Calculated properties

With r²SCAN on r²SCAN+rVV10 geometries, we obtain for a Ru atom (bonded to 4 O, and to N of the surface) of intact adsorbed RuO4 on distorted cubic TaN(100) without adsorbates (θ = 0.65 nm⁻²) (remark: the thin slab distorts; the surface is metastable, as it has a lower form; partly dissociated, with a bond stretched by over 18%; may be in another magnetic state; a bond of the surface opens) a Bader charge of Ru (ground state) of 0.75 e, a Bader charge of Ru (with the core hole, counting its charge) of 0.53 e and an adsorbate's gain of Bader electrons with the core hole (which overstates the charge transfer) of 1.01.

Calculations on a surface Ru atom (bonded to 4 H and 9 Ru, and to Si of the adsorbate; 0.3 Å above the adsorbate-free surface's top heavy atom; one of 2 alike) beside intact adsorbed SiH3(NEt2) on H/Ru(0001) (1 ML, fcc hollow) (θ = 0.99 nm⁻²) with r²SCAN on r²SCAN+rVV10 geometries yield a Bader charge of Ru (ground state) of 0.03 e and a Bader charge of Ru (with the core hole, counting its charge) of -0.26 e.

With r²SCAN on r²SCAN+rVV10 geometries, we obtain for a Ru atom (in O2Ru; bonded to 2 O, and to 3 Si of the surface) of reacted RuO4 (split into ORu (on Si) and 3 × O (on Si)) on NH2- and H-passivated Si(100)-2×1 (one of each per dimer, NH2 lining one side of the row and H the other) (θ = 0.85 nm⁻²) (remark: other products may be lower; less sure, as electrons probably drifted into a level that the hole pulls down) a Bader charge of Ru (with the core hole, counting its charge) of -0.34 e and an adsorbate's gain of Bader electrons with the core hole (which overstates the charge transfer) of 1.03.

With r²SCAN, we obtain for an extra Ru atom in amorphous SiBCN with 8% H (charge +1, mean over cells) (remark: the glass is a bond-switching model; the guest binds to a flaw of the glass in some cells; charge or spin leaves the guest in some cells) a Bader charge of Ru (at the start of migration) of 0.30 e and a strain energy of the glass (at the start of migration) of -0.06 eV.